r2SCAN+SOC run on trigonal SrTaSbO₆ (P3̄1c, trigonal), p-type transport (remark: The holes are so heavy that they may hop rather than move in bands, which the calculation assumes) finished: Seebeck coefficient at 900 K (doping 1e+18 per cm³) = 882 μV/K, Seebeck coefficient at 900 K (doping 1e+19 per cm³) = 684 μV/K, Seebeck coefficient at 900 K (doping 1e+20 per cm³) = 485 μV/K, Seebeck coefficient at 900 K (doping 1e+21 per cm³) = 288 μV/K